First-principles data

Formula & Symmetry & Functional & Density of states at the Fermi energy [per eV per atom] \\
\hline
Ag7ZnGa2Sn2 & Cmmm & DFT (r2SCAN) & 0.33 \\
La$_{5}$Ru$_{2}$Sn & I4/mcm, no. 140 & DFT (r2SCAN) & 1.06 \\
Y$_{5}$RuAu$_{4}$ & P4/mmm, no. 123 & DFT (r2SCAN) & 0.57 \\
hcp osmium & - & DFT (r2SCAN) & 0.58 \\
La$_{2}$NiCuBi$_{4}$ & P-4m2, no. 115 & r2SCAN+rVV10 & 0.46 \\
YHfAu$_{4}$ & P4/mmm, no. 123 & DFT (r2SCAN) & 0.25 \\
MgZn2Cr3O8 & R-3m & r2SCAN+U & 0.15 \\
RhPtGe2 & P21/m & DFT (r2SCAN) & 0.14 \\
SrLaCu$_{3}$ & Cmcm, no. 63 & DFT (r2SCAN) & 0.68 \\
Ti$_{2}$NiPdCu$_{2}$In$_{2}$ & P-4m2, no. 115 & DFT (r2SCAN) & 0.46 \\
BaPtGa$_{2}$ & Cmcm, no. 63 & DFT (r2SCAN) & 0.50 \\
YSc$_{2}$NiCu$_{2}$Al$_{3}$ & Amm2, no. 38 & DFT (r2SCAN) & 0.70 \\